formula; space group; system; method; remark; result
In2TeSe; -; sheet; DFT-PBEsol; doubtful; VBM depth below vacuum 5.46 eV
GeSi₂O₆; C2; -1.5% uniaxial strain along [001]; HSE06@PBE; -; calculated lowest direct bandgap 6.698 eV